We ran HSE on the (101) face of HgS (space group P4<sub>2</sub>/mnm, no. 136) (slab thickness = 14.4 Å) and found that its ionization potential (IP) is 6.5 eV. In experiments on HgS (phase not stated), the ionisation energy is 5.9 eV (photoelectric threshold).

When a Ga atom occupying a Pd lattice site in C11b Ti<sub>2</sub>Pd (substitution level 1/9) is calculated with PET-MAD-S 1.6 (machine-learned potential), the substitution energy is 0.5 eV.